Crystal & Symmetry & Theory & Result \\
\hline
C15H14O5S & P-1 & r2SCAN+rVV10 & average QTAIM atomic volume of C 10.1 Å^3; average QTAIM atomic volume of H 6.4 Å^3; average QTAIM atomic volume of O 16.8 Å^3; average QTAIM atomic volume of S 5.8 Å^3 \\
YSc3Ni2 & Pmc21 & DFT (r2SCAN) & average QTAIM atomic volume of Y 18.0 Å^3; average QTAIM atomic volume of Sc 14.5 Å^3; average QTAIM atomic volume of Ni 30.9 Å^3 \\
BaAgSn2 & Cmcm & DFT (r2SCAN) & average QTAIM atomic volume of Ba 29.0 Å^3; average QTAIM atomic volume of Ag 24.8 Å^3; average QTAIM atomic volume of Sn 32.8 Å^3 \\
Ta3WRu2 & P4/mmm & DFT (r2SCAN) & average QTAIM atomic volume of Ta 13.8 Å^3; average QTAIM atomic volume of W 18.1 Å^3; average QTAIM atomic volume of Ru 18.5 Å^3 \\
Ba2CaIr4Ge4 & Cmcm & DFT (r2SCAN) & average QTAIM atomic volume of Ba 26.4 Å^3; average QTAIM atomic volume of Ca 14.3 Å^3; average QTAIM atomic volume of Ir 24.1 Å^3; average QTAIM atomic volume of Ge 18.7 Å^3 \\
C12H30IKN6O6 & R-3 & r2SCAN+rVV10 & average QTAIM atomic volume of K 19.4 Å^3; average QTAIM atomic volume of C 6.1 Å^3; average QTAIM atomic volume of O 15.2 Å^3; average QTAIM atomic volume of N 14.4 Å^3; average QTAIM atomic volume of H 5.0 Å^3; average QTAIM atomic volume of I 56.3 Å^3 \\
Cs2SrCd2Te4 & C2/m & r2SCAN+rVV10 & average QTAIM atomic volume of Cs 40.5 Å^3; average QTAIM atomic volume of Sr 20.4 Å^3; average QTAIM atomic volume of Cd 23.4 Å^3; average QTAIM atomic volume of Te 50.0 Å^3 \\
Cs3LiNp3Se8 & R-3m & r2SCAN+rVV10 & average QTAIM atomic volume of Cs 38.4 Å^3; average QTAIM atomic volume of Li 4.3 Å^3; average QTAIM atomic volume of Np 20.5 Å^3; average QTAIM atomic volume of Se 38.4 Å^3 \\
Ba4Mn3PuO12 & C2/m & r2SCAN+U & average QTAIM atomic volume of Ba 22.5 Å^3; average QTAIM atomic volume of Mn 6.6 Å^3; average QTAIM atomic volume of Pu 15.1 Å^3; average QTAIM atomic volume of O 12.9 Å^3 \\
VCrAlC & P-6m2 & DFT (r2SCAN) & average QTAIM atomic volume of V 10.2 Å^3; average QTAIM atomic volume of Cr 11.1 Å^3; average QTAIM atomic volume of Al 15.2 Å^3; average QTAIM atomic volume of C 9.9 Å^3 \\
Ca3Al2Ge3 & Pnma & DFT (r2SCAN) & average QTAIM atomic volume of Ca 14.6 Å^3; average QTAIM atomic volume of Al 11.9 Å^3; average QTAIM atomic volume of Ge 38.2 Å^3 \\
C40H18F10O8 & P-1 & r2SCAN+rVV10 & average QTAIM atomic volume of C 9.5 Å^3; average QTAIM atomic volume of H 6.0 Å^3; average QTAIM atomic volume of O 16.5 Å^3; average QTAIM atomic volume of F 14.9 Å^3 \\
Cs2CuAsO4 & P21/m & DFT (r2SCAN) & average QTAIM atomic volume of Cs 35.7 Å^3; average QTAIM atomic volume of Cu 20.1 Å^3; average QTAIM atomic volume of As 7.9 Å^3; average QTAIM atomic volume of O 17.5 Å^3 \\
HfNbN & P4/nmm & DFT (r2SCAN) & average QTAIM atomic volume of Hf 12.3 Å^3; average QTAIM atomic volume of Nb 17.6 Å^3; average QTAIM atomic volume of N 12.2 Å^3 \\
Sr2Zn4InSi3 & P-4m2 & DFT (r2SCAN) & average QTAIM atomic volume of Sr 18.6 Å^3; average QTAIM atomic volume of Zn 17.1 Å^3; average QTAIM atomic volume of In 23.6 Å^3; average QTAIM atomic volume of Si 23.9 Å^3 \\
Sr2Pd3In2 & C2/m & DFT (r2SCAN) & average QTAIM atomic volume of Sr 20.0 Å^3; average QTAIM atomic volume of Pd 25.3 Å^3; average QTAIM atomic volume of In 25.6 Å^3 \\
C9H18N4O6 & P1 & r2SCAN+rVV10 & average QTAIM atomic volume of C 6.5 Å^3; average QTAIM atomic volume of H 4.4 Å^3; average QTAIM atomic volume of O 16.8 Å^3; average QTAIM atomic volume of N 14.2 Å^3 \\
Cs2Li2SiS4 & P-1 & r2SCAN+rVV10 & average QTAIM atomic volume of Cs 37.5 Å^3; average QTAIM atomic volume of Li 3.6 Å^3; average QTAIM atomic volume of Si 5.8 Å^3; average QTAIM atomic volume of S 36.2 Å^3 \\
Cr2FeNi & Pmmm & DFT (r2SCAN) & average QTAIM atomic volume of Cr 11.6 Å^3; average QTAIM atomic volume of Fe 12.6 Å^3; average QTAIM atomic volume of Ni 13.8 Å^3 \\
CuHF3 & P21/c & r2SCAN+U & average QTAIM atomic volume of Cu 9.1 Å^3; average QTAIM atomic volume of H 0.8 Å^3; average QTAIM atomic volume of F 13.9 Å^3 \\
CoCrTe4 & P2/m & r2SCAN+rVV10 & average QTAIM atomic volume of Co 12.1 Å^3; average QTAIM atomic volume of Cr 12.0 Å^3; average QTAIM atomic volume of Te 30.4 Å^3 \\
HgGeS3 & P-1 & r2SCAN+rVV10 & average QTAIM atomic volume of Hg 25.1 Å^3; average QTAIM atomic volume of Ge 12.6 Å^3; average QTAIM atomic volume of S 27.1 Å^3 \\
LaNiZnSn2 & P4/nmm & DFT (r2SCAN) & average QTAIM atomic volume of La 23.3 Å^3; average QTAIM atomic volume of Ni 16.7 Å^3; average QTAIM atomic volume of Zn 18.3 Å^3; average QTAIM atomic volume of Sn 24.8 Å^3 \\
CaPd3Au & Imma & DFT (r2SCAN) & average QTAIM atomic volume of Ca 13.4 Å^3; average QTAIM atomic volume of Pd 18.8 Å^3; average QTAIM atomic volume of Au 23.8 Å^3 \\
C16H13N3O5S & P-1 & r2SCAN+rVV10 & average QTAIM atomic volume of C 10.1 Å^3; average QTAIM atomic volume of H 5.6 Å^3; average QTAIM atomic volume of O 17.2 Å^3; average QTAIM atomic volume of N 12.1 Å^3; average QTAIM atomic volume of S 4.9 Å^3 \\
HfTiIrPd & F-43m & DFT (r2SCAN) & average QTAIM atomic volume of Hf 12.7 Å^3; average QTAIM atomic volume of Ti 10.0 Å^3; average QTAIM atomic volume of Ir 24.4 Å^3; average QTAIM atomic volume of Pd 19.1 Å^3 \\
MnCoSb & P4/nmm & DFT (r2SCAN) & average QTAIM atomic volume of Mn 12.8 Å^3; average QTAIM atomic volume of Co 12.6 Å^3; average QTAIM atomic volume of Sb 24.8 Å^3 \\
Ca2PdAl & R3m & r2SCAN+rVV10 & average QTAIM atomic volume of Ca 25.6 Å^3; average QTAIM atomic volume of Pd 43.6 Å^3; average QTAIM atomic volume of Al 22.3 Å^3 \\
Mg4Ga2Bi & I-4m2 & DFT (r2SCAN) & average QTAIM atomic volume of Mg 8.2 Å^3; average QTAIM atomic volume of Ga 37.8 Å^3; average QTAIM atomic volume of Bi 52.5 Å^3 \\
In7Ga5 & Pmm2 & DFT (r2SCAN) & average QTAIM atomic volume of In 24.5 Å^3; average QTAIM atomic volume of Ga 20.7 Å^3 \\
K2HfTeO6 & Fm-3m & DFT (r2SCAN) & average QTAIM atomic volume of K 15.6 Å^3; average QTAIM atomic volume of Hf 9.9 Å^3; average QTAIM atomic volume of Te 8.2 Å^3; average QTAIM atomic volume of O 13.2 Å^3 \\
MgHf2Zr2 & C2/c & DFT (r2SCAN) & average QTAIM atomic volume of Mg 7.2 Å^3; average QTAIM atomic volume of Hf 29.3 Å^3; average QTAIM atomic volume of Zr 23.4 Å^3 \\